DFT results

- trigonal ZrS<sub>2</sub> (space group P-3m1): r2SCAN meta-GGA (remark: doubtful: it includes the strain energy of another functional's geometry) energy per atom referenced to the P21/c structure -49.57 meV/atom
- rutile-type ZrO<sub>2</sub>: r²SCAN+rVV10 (remark: doubtful: it includes the strain energy of another functional's geometry) energy per atom referenced to the P21/c structure 73.42 meV/atom